optB88-vdW//rev-vdW-DF2 predicts that CHCCC adsorbed on Al-terminated Al3Ta(110) (remark: the same calculation in rev-vdW-DF2 missed its lab check) has a formation energy (against CH4(g) and H2(g)) of 6.57 eV.

RPBE ΔSCF on r²SCAN+rVV10 geometries gives a surface Ti atom (bonded to 7 Si, and to F and 2 C of the adsorbate; 0.2 Å above the adsorbate-free surface's top heavy atom) beside reacted hexafluorobutadiene (split into C4F3 (on Si and Ti) and 3 × F (on Ti)) on bare C54-phase TiSi2(001) (at a coverage of 0.64/nm²) (remark: its lab check passed, but had no case like this; the thin slab distorts; the surface is metastable, as it has a lower form; its calibration, in a metal, may not carry over; other products may be lower) a core-level Ti 2p3/2 binding energy (from the Fermi level, calibrated to one measured line) of 454.49 eV.

r²SCAN+rVV10 in VASP gives (2,4-dimethylpentadienyl)(ethylcyclopentadienyl)ruthenium adsorbed on amorphous SiO2 with 2.1 OSiMe3 and 2.1 OH per nm² (coverage 0.69 per nm², intact) (remark: not checked against measurements; distant slab atoms move, so it may depend on the cell's size; one small patch, and a learned potential made the glass; the surface is metastable, as it has a lower form) an adsorption energy (negative if bound) of -0.88 eV.

r²SCAN+rVV10 predicts that Si(nPr)Cl3 adsorbed on hydroxylated monoclinic HfO2(-111), with 2.3 terminal OH and 2.3 bridging OH per nm² (not dissociated, surface concentration 0.76E14 cm-2) (remark: at best metastable, as a reacted form is lower in r2SCAN+rVV10) has a deformation energy of the surface of 1.36 eV, a deformation energy of the adsorbate of 2.88 eV, an interaction energy of the deformed adsorbate and surface of -5.66 eV and a nonlocal dispersion term of the adsorption energy of -0.55 eV.

PBEsol ΔSCF on r²SCAN geometries gives B on Si's site next to O on N's site in Si2N2O in Cmc21 (charge 0, atom: B with 1 O at 1.38 Å and 2 N at 1.47 to 1.50 Å, part of the defect) (remark: such values missed their lab check, which had only other elements) a core-level B 1s binding-energy shift (relative to B on Si's site at charge -1) of 1.03 eV.

r²SCAN+rVV10 gives SiBr4 on the Si(100)-(2×1):H surface, one H on every dimer atom (not dissociated, surface concentration 0.85E14 cm-2) a shortest nonbonded distance from adsorbate Br to surface H of 3.12 Å and a largest change in Br-Si bond length on adsorption of 0.004 Å.

r²SCAN+rVV10//rev-vdW-DF2 gives the reaction Mo(N(CH3)2)N* → MoN* + N(CH3)2* on Mo/N-terminated β-Mo2N(001) (remark: this method puts whole depositions too far uphill) a reaction energy (each species adsorbed separately) of 0.85 eV.

DFT (r2SCAN) gives sulfur on a nitrogen site at an I2-type (0001) stacking fault in AlN (aluminium nitride) in P63mc, No. 186 (defect charge of +1) (remark: not checked against measurements) a segregation energy (on the site nearest the fault plane, negative if bound, from the side of the polar fault on which the guest's energy is lower) of -0.005 eV and a segregation energy (on the lowest site near the fault, negative if bound, from the side of the polar fault on which the guest's energy is lower) of -0.027 eV.